compound	space group	case	theory	remark	result
individual molybdenum atom adsorbed on the (110) surface of tantalum under an equibiaxial compressive strain of 1.5%	-	-	RPBE	the same calculation in r2SCAN+rVV10 missed its lab check on metal adatoms	adsorption energy from the free atom (negative if bound) -4.712 eV
low-density non-crystalline InGaZnO4 (mass density 4.75 g/cm³)	-	O atom (bonded to 2 Ga and 1 Zn; 3.70 Å from the defect) at interstitial H (charge -1; as a hydroxyl; nearest metals Ga at 2.4 Å, Zn at 2.6 Å, In at 2.6 Å, Ga at 3.0 Å and Ga at 3.1 Å)	HSE06 on r²SCAN geometries	such values missed their lab check; a learned potential made the glass; metals trap two of the electrons, and in HSE06 such forms are almost never as stable as charge +1; includes a lasting rearrangement of the glass	quadrupole coupling C_Q of ¹⁷O -5.51 MHz
amorphous indium gallium zinc oxide with an atomic ratio of In:Ga:Zn = 1:3:2	-	In atom (bonded to 6 O; to 5 O without the defect; 2.77 Å from the defect) at interstitial H (charge +1; as a hydroxyl; nearest metals Ga at 2.5 Å, Zn at 2.7 Å, In at 2.8 Å, Ga at 3.4 Å and Ga at 3.4 Å)	DFT-r2SCAN	not checked against measurements; a learned potential made the glass; without the cell's charged background, about 0.2 eV higher per unit of positive charge; with the core hole its sign may differ	initial-state In 1s binding-energy shift (relative to its element's mean in the defect-free film) 0.83 eV; initial-state In 1s binding-energy shift (relative to the same atom without the defect) 0.40 eV
AlClF* → AlF* + Cl* on Al/Ir-terminated IrAl(110)	-	-	rev-vdW-DF2	this method puts whole depositions too far uphill	reaction energy (each species adsorbed separately) 0.26 eV
amorphous indium gallium zinc oxide with an atomic ratio of In:Ga:Zn = 3:1:1	-	O atom (bonded to 2 In and 1 Zn at 2.09 to 2.12 Å), defect-free, melt-quenched sample 1	HSE06 on r²SCAN geometries	such values missed their lab check; a learned potential made the glass	quadrupole coupling C_Q of ¹⁷O -2.30 MHz
SiGe (F-43m) with 6.25% of the Ge atoms replaced by Pb (1.5×10²¹ cm⁻³)	-	long-range-ordered alloy, regularly spaced neutral dopants, constrained to the pristine r2SCAN cell, no SO coupling	HSE06 on r²SCAN geometries	this method missed its lab check; other states lie between the host-like edges	computed change in the band gap on doping (between the host-like band edges) -0.095 eV
Be-doped rock-salt MgO (4 Be replacing Mg in 16 formula units)	-	(001) layer, ε_biaxial = +1%, one quasi-random configuration, SG P1, pseudocubic setting with a ≤ b	DFT-PBEsol	not checked against measurements	lattice constant a 4.205 Å; lattice constant b 4.210 Å; lattice constant c 4.167 Å; volume per formula unit 18.42 Å³; largest deviation of a cell angle from 90° 1.5 degrees
the gas-phase reaction H2O + Si(O)(OSiH3)2 → Si(OH)2(OSiH3)2	-	second reactant: a molecular model of a silanone, which is an Si=O; surface modeled: silica	CCSD(T)//ωB97X-D3(BJ)	not checked against measurements	reaction enthalpy at 298 K -297.9 kJ/mol
SiH2I adsorbed on the silicon-terminated (112) face of tetragonal MoSi2 already carrying 16.9 silicon adatoms per square nanometer	-	slab area 1.24 × 10⁻¹⁴ cm² per cell	RPBE//rev-vdW-DF2	the same calculation in rev-vdW-DF2 missed its lab check on clean surfaces; the surface itself rearranges; the layer rearranges into a lower form than its reference; the layer has a lower arrangement that the search missed	formation energy (against SiH4(g), HI(g) and H2(g)) -1.16 eV; change in adsorption energy from the clean surface (positive if weaker) -0.04 eV
electron-induced dipolar dissociation of gaseous YBr2(NH2) into Br⁻ and YBr(NH2)⁺	-	-	B2GP-PLYP-D3(BJ)//ωB97X-D3(BJ)	not checked against measurements	thermochemical threshold energy at 0 K 7.52 eV
the gas-phase reaction AuMe(C2Me2) → AuMe + butyne	-	C2Me2: 2-butyne, butyne: 2-butyne	ωB97M(2)//PBE0-D3(BJ)	this method missed its lab check	bond dissociation enthalpy at 298 K 124.5 kJ/mol
the gas-phase reaction AsH2(NCO) → AsH + HNCO	-	-	ωB97M(2)//PBE0-D3(BJ)	not checked against measurements; the products need a change of spin	activation enthalpy at 298 K (one step) 218.1 kJ/mol
gas-phase formation of CH3N(CH3)SiH2SiH3 and H2 from SiH3N(CH3)2 and SiH4 by silylation	-	-	PW6B95-D3(BJ)//ωB97X-D3(BJ)	not checked against measurements	activation enthalpy at 298 K (from separated reactants, singlet path) 214.0 kJ/mol
YOsB4	Pbam, #55	DFT-r2SCAN optimised structure, c0 < a0 < b0	DFT-r2SCAN	-	ballistic conductance per area (across the (111) plane) 0.242 ×10¹⁵ S/m²
WCl5 adsorbed on Ru(0001) precovered with 1 ML H in fcc hollows	-	coverage 0.99 × 10¹⁴ cm⁻², molecular state	vdW-DF2	not checked against measurements	adsorption energy (negative if bound) -0.52 eV
polar Pca2₁ ZrO2 containing In on 6.25% of cation sites together with compensating O-site vacancies on 1.56% of O sites	-	single-domain (111) epitaxial film at +2% in-plane biaxial strain, single Zr30In2O63 SQS, 1 ∥ long axis, 3 ∥ polarization defined relative to the fluorite phase	DFT-r2SCAN	not checked against measurements	piezoelectric constant e33 -1.42 C/m²; piezoelectric constant e31 -2.83 C/m²; piezoelectric constant e32 -2.11 C/m²; piezoelectric constant e15 -0.37 C/m²; piezoelectric constant e24 0.69 C/m²
reaction MoCp(CO)2(NO)(g) → Mo(s) + 1/2 C2H4(g) + C2H2(g) + HCN(g) + 3 CO(g)	-	-	CCSD(T) with measured sublimation enthalpies	-	reaction enthalpy at 298 K 2.71 eV
gas-phase reaction Al(CH3CH(CH2)CH3)2(MeCp) → Al(CH3CH(CH2)CH3)(CH3CHCH2)(MeCp) + CH3	-	-	a collision-limit estimate on r²SCAN-D4//PBE0-D3(BJ) with Lindemann falloff	not checked against measurements	log10 of an upper bound on the rate constant in s⁻¹ (300 °C, in 100 Pa of N2) -7.5
gaseous SbOCl2	-	name: dichlorooxoantimony	ωB97X-D3(BJ)	-	Sb-O distance 1.940 Å; Sb-Cl distance (center to ligand) 2.317 Å; Cl-Sb-Cl angle 96 degrees; Cl-Sb-O angle 98 degrees
Cl adatom on Si-terminated C54-TiSi2(111) with 18.4 preadsorbed Si atoms per nm²	-	slab area 1.36 × 10⁻¹⁴ cm² per cell	optB88-vdW//rev-vdW-DF2	the same calculation in rev-vdW-DF2 missed its lab check on clean surfaces; the surface itself rearranges; the layer rearranges into a lower form than its reference; an adsorbed state may be short-lived; the layer is metastable	adsorption energy (negative if bound) -4.33 eV; change in adsorption energy from the clean surface (positive if weaker) -1.07 eV
amorphous SiO2 with a surface OH density of 4.1 nm⁻²	-	band of the antisymmetric C-H stretch of CH3 bonded to C (4 modes per cell) at the reacting site after the step O-H* + O-Hf(NEtMe)3* → (O)2Hf(NEtMe)2* + HNEtMe (earlier: Hf(NEtMe)4 binds at O-H and loses NEtMe as HNEtMe), computational cell 1.5 nm² in area	rev-vdW-DF2	not checked against measurements; one small patch, and a learned potential made the glass; the product may have lower forms	infrared intensity (per cell, field normal to the surface) 30 km/mol
breaking of the Si-O bond in Si(OH)3-OH with H2F3⁻ as the aqueous etching species	-	1 M etchant, 3 more waters treated explicitly, associative channel	DLPNO-CCSD(T)/CBS//B3LYP-D4 plus ωB97M-V/SMD solvation	this method missed its lab check	Gibbs energy of the reactant complex relative to the separated reactants (25 °C) 24.0 kJ/mol; Gibbs energy of the first transition state relative to the separated reactants (Si-F forms and H transfer, 25 °C) 48.3 kJ/mol; Gibbs energy of the intermediate relative to the separated reactants (adduct, 25 °C) 13.7 kJ/mol; Gibbs energy of the second transition state relative to the separated reactants (Si-O breaks, 25 °C) 20.2 kJ/mol; Gibbs energy of the product complex relative to the separated reactants (25 °C) -13.4 kJ/mol
orthorhombic PtF6	-	-	rev-vdW-DF2	not checked against measurements; open d shells are described poorly without a U	harmonic enthalpy of formation at 298 K (from solid Pt and F2 gas at 1 bar) -1.152 eV/atom
Al-terminated Al3Ta(110) surface with one Al atom at 5.3 Å depth replaced by H	-	H sits at the side of the vacancy, whose formation is included	rev-vdW-DF2	this method missed its lab check on pure metals	substitution energy (H taken from gaseous ½ H2, Al returned to solid Al) 2.26 eV
CH-covered Si-terminated Mo5Si3(110)	-	slab area 1.01 × 10⁻¹⁴ cm² per cell	r²SCAN+rVV10//rev-vdW-DF2	not checked against measurements; at best metastable in rev-vdW-DF2	mean formation energy per adsorbate (9.9 per nm², against CH4(g) and H2(g)) 1.45 eV; mean formation energy per adsorbate (11.9 per nm², against CH4(g) and H2(g)) 1.68 eV
h-BN	-	(Va_B + H_i) complex, at the measured lattice, charge 0, spin 1, about C2v symmetry, nucleus: N with 2 B at 1.40 Å, with the most spin, mean of 2 alike	r²SCAN on HSE06 geometries	in a test radical the isotropic part was over 25% off the all-electron value	isotropic ¹⁴N hyperfine coupling a 41.1 MHz; axial ¹⁴N hyperfine coupling b (A∥ = a + 2b) 20.1 MHz
Si dangling bond (backed by two Si and one O) near the interface of SiO2 on Si(001) (model 3)	-	0.7 Å into the Si from interface 2, total charge +1, reaction: Si-H → bare Si + H in a nearby bond	HSE06 + transition-state theory with a kT/h prefactor	one path at one site in one model; this method missed its lab check	log10 of the zero-point-corrected reverse rate per second (at 125 °C) 4.2; log10 of the zero-point-corrected reverse rate per second (at 400 °C) 8.0
Hf0.5Zr0.5O2:Y,Ga (antipolar Pbca, Y = 6.25% of cations, Ga = 6.25% of cations, compensating V_O = 3.12% of O sites)	-	stress-free, Hf14Zr14Y2Ga2O62 SQS supercell, one configuration	HSE06 on r²SCAN+rVV10 geometries	not checked against measurements	energy relative to the polar Pca21 phase 8.3 meV per formula unit
amorphous indium gallium zinc oxide with an atomic ratio of In:Ga:Zn = 1:2:1	-	O atom (bonded to 1 In, 1 Ga and 1 Zn; 3.36 Å from the defect) at interstitial H (charge +1; as a hydroxyl; nearest metals In at 2.5 Å, Ga at 2.5 Å, In at 2.6 Å, Ga at 3.0 Å and Ga at 3.0 Å)	LAK on r²SCAN geometries	such values missed their lab check; a learned potential made the glass; includes a lasting rearrangement of the glass	quadrupole coupling C_Q of ¹⁷O 5.29 MHz
Pca2_1 Hf0.5Zr0.5O2 (010) slab in vacuum (6 cation layers)	-	pristine surfaces, applied biaxial strain +3%, c-axis polarization, Hf and Zr occupying alternate cation planes	one-shot HSE06 on r²SCAN+rVV10 orbitals and geometries	not checked against measurements; the k-mesh can miss a band edge	ionisation energy (mean of both faces) 8.16 eV; electron affinity (mean of both faces) 2.98 eV; computed band gap (counting any surface states) 5.17 eV
Ti2CN	I41/amd, #141	vacancy-mediated migration of molybdenum, ordered-alloy cell, substitutional defect at Ti as a complex with a Ti monovacancy	RPBE on r²SCAN geometries	not checked against measurements; activation energies built on it missed their lab check	migration barrier (along [100]) 4.40 eV; upper bound on the migration barrier (in all three dimensions) 4.83 eV; top of the highest hop in which the guest moves (above the lowest guest-vacancy pair) 4.40 eV
TiN	Fm-3m, #225	pure shear stress on the (111) plane in the [-1-12] direction	DFT-r2SCAN	-	strain energy (at 1.4% shear strain) 1.3 meV/atom; strain energy (at 3.5% shear strain) 7.9 meV/atom; strain energy (at 7% shear strain) 30.6 meV/atom; strain energy (at 10.5% shear strain) 66.4 meV/atom; strain energy (at 14% shear strain) 113.3 meV/atom